First-principles data

Crystal, Symmetry, System, Functional, Remark, Result
La₃LuS₆, "P3m1, #156", -, HSE06, -, V/N 25.6 Å^3/atom
Ta4Cu3AgAl4, P2/m, -, EAM (force field), doubtful: it relaxed to a cell whose proportions differ from the given one's by over 8%, V/N 15.8 Å^3/atom
MgAgSe₂O₆, "C2/m, #12", uniaxial strain ∥ [100]: -1.2%, SevenNet-l3i5 (machine-learned potential), -, strain energy per atom 0.208 meV atom⁻¹; applied uniaxial stress (σ > 0 for tension) -0.356 GPa
Ba₂CuO₂F, "R3̄m, #166", "(0001) biaxial strain, ε = +2%", vdW-DF-cx, -, calculated electronic band gap 2.25 eV